First-principles data

At the rev-vdW-DF2 level, subsurface H_i beneath Al/Sc-terminated Al3Sc(111) (1.1 H atoms/nm², most stable site 2.15 to 4.3 Å deep) shows a largest atomic displacement in the host lattice of 0.23 Å and a host-lattice strain energy of 0.20 eV.

According to rev-vdW-DF2, the O/Ir(111) penetration TS (the most weakly bound atom of an adsorbed layer of 5.2 O atoms/nm² (3 per cell), with the others left on the surface, between its most stable site up to 2.15 Å deep and that 2.15 to 4.3 Å deep) has a magnitude of the largest host-atom displacement from all O in the simulation cell of 1.09 Å and a total strain energy of the substrate in the simulation cell, arising from all its O atoms of 3.94 eV.

According to rev-vdW-DF2, the C adatom on the mixed Co/Si-terminated CoSi2(110) surface (1.2 C atoms/nm², most stable site) has a largest atomic displacement in the host lattice of 0.35 Å and a host-lattice strain energy of 0.43 eV.

According to rev-vdW-DF2, atomic N on the Rh(100) surface (1.7 N atoms/nm², most stable site) has a largest atomic displacement in the host lattice of 0.07 Å and a host-lattice strain energy of 0.17 eV.

At the rev-vdW-DF2 level, B/Mo(110) (1.8 B atoms/nm², most stable site) shows a largest atomic displacement in the host lattice of 0.13 Å and a host-lattice strain energy of 0.21 eV.